Calculated properties

Formula, Symmetry, System, Functional, Remark, Result
CaSn4Te5, I4/mmm, -, r2SCAN+rVV10, -, ρ_calc 6.00 g cm⁻³; energy relative to competing phases 10 meV per atom; cohesive energy of the solid 3.46 eV atom⁻¹
Sc2Mg2Pd(105), I4/mmm, -, r²SCAN, perhaps lowered by a distortion, surface formation energy 1.05 J/m²
Hf3Zn2Ga10Al, C2, NSP calculation, r2SCAN+rVV10, -, enthalpy of formation -0.29 eV atom⁻¹
Sc2Cd3Si, Pmc21, -, r²SCAN, -, ρ_calc 6.10 g cm⁻³; energy relative to competing phases 161 meV per atom; cohesive energy of the solid 2.95 eV atom⁻¹; electronic DOS g(EF) 0.23 per eV per atom